Computed values

Within HSE06 on r2SCAN+rVV10 geometries, a free-standing (101) film of 8 cation layers cut from polar orthorhombic (Pca21) HfO2 (polar axis c, at +1.5% biaxial strain, bare) (remark: not checked against measurements; it may have no barrier to the lower form; only metastable; the k-mesh can miss a band edge) is found to have an electron affinity (EA) based on the bulk conduction band edge, on the face with positive polarisation charge of 0.44 eV and a bulk-referenced electron affinity (negative polarization face) of 2.14 eV.